DFT results

When a Ga atom (bonded to 3 O at 1.82 to 1.87 Å and 1 N at 1.97 Å; bonded to the added N; 6.7 Å into the amorphous InGa3Zn2O8 from the interface) at an O vacancy with added N (charge +1; 6.7 Å into the amorphous InGa3Zn2O8 from the interface) in a stack of non-crystalline HfO<sub>2</sub> layer over a non-crystalline InGa<sub>3</sub>Zn<sub>2</sub>O<sub>8</sub> underlayer is calculated with PBEsol ΔSCF on HSE06 geometries (remark: atoms' shifts narrowly missed their lab check; one small model of the interface; includes a wider rearrangement of the stack), the Ga 2p binding energy shift relative to the average inside the defect-free amorphous InGa<sub>3</sub>Zn<sub>2</sub>O<sub>8</sub> is 0.12 eV, the Ga 2p initial-state shift with respect to the average binding energy in the interior of the amorphous InGa<sub>3</sub>Zn<sub>2</sub>O<sub>8</sub> without the defect is 0.34 eV and the Ga 2p binding energy shift arising from final-state effects, relative to the average line inside the amorphous InGa<sub>3</sub>Zn<sub>2</sub>O<sub>8</sub> in the absence of the defect is -0.22 eV.
We ran optB88-vdW//r2SCAN+rVV10 on the reaction RuO4 → RuO3* + O* at a full inhibitor layer of butanethiol (bound by BuSH → C4H9S* + ½ H2; 5.6 per nm²), less one molecule per cell, on clean TiN(100) surface (surface cell area 1.78 nm²) (remark: not checked against measurements; the inhibitors move aside, over an unknown barrier; the reference layer relaxed to a lower form) and found that its energy of the adsorbed products relative to the separated reactants is -4.62 eV.
When an isolated neutral Ar–Ru atom pair (head-on impact, CM-frame energies, lowest electronic state obtained) is calculated with scalar-relativistic CCSD(T) (remark: not checked against measurements), the r<sub>min</sub> at 3000 eV is 0.3855 angstrom.
When hexane adsorbed on hydroxylated α-Al2O3(0001), with 15.3 bridging OH per nm² (adsorbed as the whole molecule, 0.73 per square nanometre) is calculated with HSE06-D3//r2SCAN+rVV10 (remark: not checked against measurements), the E<sub>ads</sub> (negative for stable adsorption) is -0.67 eV.
We ran RPBE//r2SCAN+rVV10 on the reaction H* + H* → H2(g) (recombinative desorption; both atoms leave one Ge atom) with both atoms from the first of two neighbouring top atoms that aren't dimerised (GeH-H and GeH-H) on hydrogen-terminated Ge(001)-2×1 surface, in-plane strain −3.0% (positive = tensile) (2.41 nm² supercell) (remark: not checked against measurements) and found that its overall reaction energy, products separated is 0.35 eV and its ΔE<sub>r</sub> to the adsorbed product state, prior to desorption is 0.82 eV.
We ran r2SCAN on an O atom (bonded to 4 In; 3.09 Å from the defect) at interstitial H (charge +1; as a hydroxyl; nearest metals In at 2.4 Å, In at 2.7 Å, Zn at 2.8 Å, Ga at 2.8 Å and In at 2.9 Å) in amorphous InGaZnO<sub>4</sub> (a-InGaZnO<sub>4</sub>) (remark: such values missed their lab check; a learned potential made the glass) and found that its ¹⁷O QCC (C_Q) is 2.48 MHz and its quadrupolar asymmetry is 0.84.
We ran DD-r2SCAN + one-dimensional multiphonon theory with HSE06 coupling on the vanadium interstitial in zinc blende Si<sub>0.5</sub>Ge<sub>0.5</sub> (space group F-43m) (ordered alloy, total magnetic moment 2 μB for q = +1 and 1 μB for q = 0, metastable configuration for q = +1) (remark: the spin is unsure; from an extrapolated curve; near or past the s-wave limit, so it only shows fast capture; such values missed their lab check badly, and real capture can be far faster) and found that its electron capture cross-section σ<sub>n</sub> at 300 K via direct multiphonon emission, defect charge q = +1 before capture is 1.4e-14 cm².
We ran PBEsol + defect scattering theory on the N interstitial in Al<sub>2</sub>La (space group Fd-3m) (remark: not checked against measurements) and found that its specific residual resistivity (dilute limit) is 30.1 μΩ cm per at.%.
We ran PBE0-D3(BJ)//ωB97X-D3(BJ) on the gas-phase dissociative electron attachment e⁻ + GeH2Me → GeH2⁻ + CH3 (remark: not checked against measurements) and found that its 0 K thermochemical threshold energy is 1.07 eV.
When an F atom (bonded to B; F-B 1.37 Å; one of 2 alike) of intact adsorbed BF3 on SiO<sub>2</sub>(101) (α-cristobalite, single SiOH: 4.9 nm⁻²) (adsorption density 0.61 nm⁻²) is calculated with HSE06 ΔSCF on r2SCAN+rVV10 geometries (remark: its lab check passed, but had no case like this), the F 1s binding energy (referenced to the vacuum level of the adsorbate-free surface, calibrated to one measured line) is 692.29 eV.
When the aqueous cleavage of the Zn-O bond of Zn(OH)(H2O)2-OZn(OH)(H2O)2 (a cluster model of an oxide of In, Ga, Zn or Sn, such as IGZO or ITO) by Cl⁻ (with 3 more explicit water molecules and 1 mol dm⁻³ etchant, entering group attaches to the metal first, not the most favourable route found) is calculated with r2SCAN-D4/SMD//B3LYP-D4 (remark: this method missed its lab check; rough, as a constrained structure stands in for a saddle; the metal has fewer neighbors than in many solids, so may react far more easily than its film; the metal may hold too few waters; ωB97M-V's barriers on metals are below measured ones; forms with a further bridge, which can be much lower, were left out), the overall free-energy barrier ΔG‡ (25 °C, largest climb from the reactants or any earlier minimum) is 54.0 kJ/mol.
When wurtzite Al<sub>0.67</sub>Sc<sub>0.33</sub>N with germanium substituted on 6.25% of cation sites and a compensating cation-vacancy concentration of 2.08% of cation sites (zero stress, one Al<sub>28</sub>Sc<sub>16</sub>Ge<sub>3</sub>N<sub>48</sub> special quasirandom structure (SQS)) is calculated with r2SCAN+rVV10, the mean atomic charge of Al from Bader analysis is 2.49 e, the mean atomic charge of Sc from Bader analysis is 1.89 e, the mean atomic charge of Ge from Bader analysis is 2.05 e and the mean atomic charge of N from Bader analysis is -2.21 e.